Computed values

When Ge2HfTiO6 (space group Fm-3m) is calculated with DFT-PBE (remark: doubtful), the hole mass (harmonic mean over directions) is 1.570 m_e.
We ran DFT-PBE on ordered In0.2Ga0.8P0.6As0.4 (space group No. 160) and found that its hole mass (harmonic mean over directions) is 0.165 m_e.